DFT results

With RPBE on r²SCAN+rVV10 geometries, we obtain for Y adatom on free-standing 1H-MoTe₂ monolayer with a Mo monovacancy (remark: the same calculation in r2SCAN+rVV10 missed its lab check) a binding energy (at its deepest site, against the free atom, positive if bound) of 7.72 eV, an energy relative to the free atom (at the transition state for passing through) of -3.27 eV, an energy relative to an adatom on the pristine sheet (at its deepest site) of -6.41 eV and an energy relative to an adatom on the pristine sheet (at the transition state for passing through) of -1.95 eV.
Calculations on one Se atom on free-standing monolayer h-BN with a six-atom hole (one ring) whose 6 rim atoms each carry one H with r²SCAN+rVV10 (remark: barely checked against measurements; a lower state that displaces an atom of the sheet isn't counted) yield a binding energy (at its deepest site, against the free atom, positive if bound) of 0.68 eV and an energy relative to an adatom on the pristine sheet (at its deepest site) of -0.24 eV.
With RPBE on rescaled r²SCAN geometries, we obtain for the substitutional Mg-P pair (both on Cu sites) in copper in Fm-3m (108-site cell, d_pair = 3.58 Å, site-to-site distance 3.57 Å, 4 host neighbors in common) (remark: the same calculation in r2SCAN missed its lab check on indium's pairs in Cu and Ag; may not be converged with the k-mesh) a binding energy (positive if they attract) of 0.000 eV.
With PBEsol on rescaled r²SCAN geometries, we obtain for the substitutional-interstitial Al-B pair (Al on the Mo site) in molybdenum in Im-3m (108-site cell, d_pair = 2.21 Å, 4 host neighbors in common, CN(B–Mo) = 5) (remark: not checked against measurements; too high if a lone guest has a lower form; the interaction reaches far, so further shells and periodic images may matter) a binding energy (positive if they attract) of -0.325 eV.
Calculations on Ca single atom on defective free-standing 1H-WSe₂ monolayer with a four-atom vacancy (1 W + 3 neighbouring Se) cut from the upper side with rev-vdW-DF2 on r²SCAN+rVV10 geometries (remark: the same calculation in r2SCAN+rVV10 missed its lab check) yield a binding energy (at its deepest site, against the free atom, positive if bound) of 3.91 eV, an energy relative to the free atom (at the transition state for passing through) of -2.93 eV, an energy relative to an adatom on the pristine sheet (at its deepest site) of -3.27 eV and an energy relative to an adatom on the pristine sheet (at the transition state for passing through) of -2.28 eV.
Calculations on the substitutional-interstitial Ti-O pair (Ti on the Ru site) in ruthenium metal in P6₃/mmc (96-site supercell, pair distance 1.86 Å, no shared host neighbors, O coordinated to 3 Ru) with r²SCAN (remark: not checked against measurements) yield a binding energy (positive if they attract) of 1.031 eV.
Calculations on a single Cl atom on free-standing monolayer hexagonal BN with a one-ring nanopore of six missing atoms, rimmed by 6 atoms each with one H with r²SCAN+rVV10 (remark: barely checked against measurements) yield a binding energy (at its deepest site, against the free atom, positive if bound) of 0.76 eV, an energy relative to ½ Cl2 (at its deepest site) of 0.53 eV and an energy relative to an adatom on the pristine sheet (at its deepest site) of -0.12 eV.
With r²SCAN+rVV10, we obtain for one B atom on free-standing monolayer h-BN with a 21.8° tilt boundary of pentagons and heptagons, with B-B bonds (relaxed defect asymmetric between its two sides, one designated the upper) (remark: barely checked against measurements) a binding energy (at its deepest site, against the free atom, positive if bound) of 2.88 eV and an energy relative to an adatom on the pristine sheet (at its deepest site) of -2.24 eV.
With r²SCAN, we obtain for the As-F complex (substitutional As and off-center substitutional F on two Si sites) in nickel monosilicide in Pnma (MnP-type, 96-site supercell, pair separation 3.00 Å, lattice-site separation 2.65 Å, no common host neighbors, F coordinated by 3 Ni) (remark: not checked against measurements; may include binding to the vacancy beside F; the interaction reaches far, so further shells and periodic images may matter) a binding energy (positive if they attract) of 0.336 eV.
With r²SCAN, we obtain for the substitutional-interstitial Mn-N pair (Mn on the Cu site) in copper dialuminide in I4/mcm (θ-type cell of 96 sites, r = 5.69 Å, zero common host neighbours, 4 Al around N) (remark: not checked against measurements; the functionals find different magnetic states) a binding energy (positive if they attract) of -0.020 eV.
Calculations on the substitutional-interstitial Ru-N pair (Ru on the Al site) in aluminum in Fm-3m (separated by 4.29 Å, 1 host atom adjacent to both, 4 Al around N, 108-site supercell) with PBEsol on rescaled r²SCAN geometries (remark: not checked against measurements; may not be converged with the k-mesh) yield a binding energy (positive if they attract) of 0.030 eV.
Calculations on one Ta atom on free-standing pristine monolayer h-BN, at 2% biaxial tension with r²SCAN+rVV10 (remark: this method missed its lab check) yield a binding energy (at its deepest site, against the free atom, positive if bound) of 0.91 eV, an energy relative to the free atom (at the transition state for passing through) of 2.75 eV, an energy relative to bulk Ta (at its deepest site) of 7.39 eV and an energy relative to bulk Ta (at the transition state for passing through) of 11.05 eV.
Calculations on one Sr atom on free-standing monolayer 1H-MoTe2 with O in place of one Te of the upper face with r²SCAN+rVV10 (remark: this method missed its lab check) yield a binding energy (at its deepest site, against the free atom, positive if bound) of 3.15 eV, an energy relative to the free atom (at the transition state for passing through) of 0.56 eV, an energy relative to bulk Sr (at its deepest site) of -1.17 eV, an energy relative to bulk Sr (at the transition state for passing through) of 2.54 eV, an energy relative to an adatom on the pristine sheet (at its deepest site) of -1.73 eV and an energy relative to an adatom on the pristine sheet (at the transition state for passing through) of 1.99 eV.
With HSE06-D3(BJ) on r²SCAN+rVV10 geometries, we obtain for a single Si atom on free-standing monolayer hexagonal BN with a one-ring nanopore of six missing atoms, rimmed by 6 atoms each with one H (remark: barely checked against measurements; a lower state that displaces an atom of the sheet isn't counted) a binding energy (at its deepest site, against the free atom, positive if bound) of 1.05 eV and an energy relative to an adatom on the pristine sheet (at its deepest site) of -0.27 eV.
Calculations on one Zr atom on defect-free freestanding single-layer 1T-PtSe₂ with HSE06+rVV10 on r²SCAN+rVV10 geometries (remark: the same calculation in r2SCAN+rVV10 missed its lab check; at its deepest site the atom has taken the place of one Pt, which it pushed off) yield a binding energy (at its deepest site, against the free atom, positive if bound) of 7.49 eV.
Calculations on one P atom on a free-standing trigonal-prismatic (1H) MoS₂ monolayer with one upper-plane S atom exchanged for O with rev-vdW-DF2 on r²SCAN+rVV10 geometries (remark: barely checked against measurements; a lower state that displaces an atom of the sheet isn't counted) yield a binding energy (at its deepest site, against the free atom, positive if bound) of 1.13 eV and an energy relative to an adatom on the pristine sheet (at its deepest site) of -0.19 eV.